{"compound": "Ni3Si", "space_group": "Pm-3m, no. 221", "system": "vacancy-assisted Sc migration, Sc substituting for Ni together with an Ni vacancy as the initial state, whose lowest-energy solute-vacancy complex places Sc on an Si site", "method": "r2SCAN", "remark": "not checked against measurements; an upper bound; activation energies built on it missed their lab check", "migration barrier in all three dimensions [eV]": 1.50, "highest saddle-point energy for solute jumps, relative to the most stable solute–vacancy pair [eV]": 0.14}
{"compound": "the reaction Ti(CH3)2Cp2* → Ti(cyclo[CCHCHCHCH])(CH3)2(Cp)* + H* on Si-terminated C54-TiSi2(111) precovered with 13.2 H per nm²", "system": "1.82 nm² cell", "method": "harmonic transition-state theory on r2SCAN+rVV10//rev-vdW-DF2", "remark": "the same calculation in rev-vdW-DF2 missed its lab check on clean surfaces' barriers; the surface itself rearranges; the layer rearranges into a lower form than its reference; the layer has a lower arrangement that the search missed; counts from the reactant's rearranged layer; the top may be too high, as its layer is in a higher form than the reactant's; the search may have missed a lower arrangement of the layer; may include a further rebuilding of the surface; may be too fast, as any rise to the separated fragments isn't counted", "base-10 logarithm of the forward reaction rate constant in s⁻¹ at 200 °C": -4.9, "base-10 logarithm of the forward reaction rate constant in s⁻¹ at 300 °C": -2.0, "base-10 logarithm of the forward reaction rate constant in s⁻¹ at 400 °C": 0.1}
{"compound": "rutile GeO2", "space_group": "P42/mnm", "system": "Fe on Ge's site, net spin 3 μB at charge +1 and 2 μB at charge 0", "method": "r2SCAN", "remark": "one charge would lose its carrier to a band; this method missed its lab check", "(+1/0) CTL above the VBM [eV]": -0.10, "(+1/0) CTL below the CBM [eV]": 2.61}
{"compound": "ferroelectric orthorhombic HfO2", "system": "nearest-neighbor La_Hf–La_Hf pair, charge -1, spin 1/2, about C1 symmetry, nucleus: Hf with 7 O at 2.10 to 2.15 Å, 2.13 Å from the atom with the most spin", "method": "r2SCAN on HSE06 geometries", "remark": "this charge is never the stable one; the defect's images may have set the spin's place; the electron may be partly the host's own; the isotropic part lacks core polarization", "Hf-177 isotropic HFCC [MHz]": -15.7, "¹⁷⁷Hf anisotropic hyperfine parameter b (A∥ = a + 2b) [MHz]": -0.46}
{"compound": "rutile O2Ti", "space_group": "P42/mnm, no. 136", "system": "nearest-neighbor V_O–F_O pair, in the q = +3 charge state", "method": "r2SCAN", "Bader charge of one Ti atom 3.4 Å from the defect center [e]": 2.34, "q_Bader(O) averaged over 2 atoms 3.7 Å from the defect center [e]": -1.17, "Bader charge of one O atom 4.0 Å from the defect center [e]": -1.18, "Bader charge of one O atom 4.4 Å from the defect center [e]": -1.11, "Bader charge of one O atom 4.8 Å from the defect center [e]": -1.14, "Bader charge of one O atom 5.2 Å from the defect center [e]": -1.13}
{"compound": "V_W near the a-HfO2/1L-WSe2 interface", "system": "monolayer WSe2 side of interface 1, 3.2 Å in, site with 6 Se neighbours", "method": "r2SCAN+rVV10", "remark": "one site in one model; shallow levels aren't counted; the carrier is trapped on other atoms nearby; the defect moves or rebonds away from this site; a broken-symmetry spin state", "lowest-energy charge state when the Fermi level lies at the monolayer WSe2 valence-band edge [e]": 2, "most stable charge state for E_F at the CBM of single-layer WSe2 [e]": -4}
{"compound": "the aqueous oxidation of the Ge-Sn bond of GeF3-SnH3 (a cluster model of GeSn) by HO2⁻", "system": "3 further explicit waters, etchant at 1 mol/L, multistep oxidation", "method": "B3LYP-D4/C-PCM", "remark": "this method missed its lab check; another path, with a much lower barrier, may be taken instead; a lower path may exist", "free-energy increase ΔG at 25 °C between the two states identified by ωB97M-V as setting the barrier [kJ/mol]": 56.2}
{"compound": "silyl-transfer reaction MoO2I2 + Si2Cl6 → MoO2(SiCl3)I + SiCl3I in the gas phase", "method": "ωB97M-V//ωB97X-D3(BJ)", "remark": "not checked against measurements; a species has a lower, rearranged form", "Δ_rH(298 K) [kJ/mol]": 38.9, "ΔG_r at 1 bar and 100 °C [kJ/mol]": 33.0, "ΔG_r at 1 bar and 200 °C [kJ/mol]": 31.5, "ΔG_r at 1 bar and 300 °C [kJ/mol]": 30.0, "ΔG_r at 1 bar and 400 °C [kJ/mol]": 28.6}
{"compound": "α-cristobalite SiO2(101) with 4.9 single silanols per nm²", "system": "band of the O-H stretch of weakly hydrogen-bonded OH bonded to Si (one mode per cell) at the reacting site before the step O-Ru(C5H5)* + H2O + H2O → O-Ru(OH)* + CpH + H2O (earlier: RuCp2 binds at O-H and loses Cp as CpH), 1.6 nm² cell", "method": "PBEsol", "mean length of the bonds involved in the stretch [Å]": 0.986}
{"compound": "GaInO4Zn", "space_group": "P2/m, no. 10", "system": "nearest-neighbor F_i–F_O pair, cations ordered, O site, first shell of 2 Ga + 2 Zn with mean distance 1.99 Å, m_tot = 2 μB at q = +2 and 1 μB at q = +1, metastable (not lowest-energy) state at q = +1", "method": "HISS", "remark": "such values missed their lab check", "photon energy of vertical emission on electron capture at charge +2, if radiative [eV]": 2.00, "Franck-Condon photoionization energy for hole release from charge +2 [eV]": 2.04}
{"compound": "CoO2Pt", "space_group": "R-3m, no. 166", "system": "delafossite structure, in shear on (0001) along [01-10], other stresses relaxed", "method": "RPBE", "remark": "not checked against measurements", "γ_eng at τ_peak [%]": 35}
{"compound": "the second transition state in the aqueous cleavage of the Si-O bond of Si(OH)3-OH by HF2⁻", "system": "4 further explicit waters, etchant at 1 mol/L, associative path; at this point: H transfer", "method": "B3LYP-D4/C-PCM", "Si(central)–O(leaving) bond length [Å]": 1.828, "unsigned wavenumber of the imaginary mode [cm-1]": 91}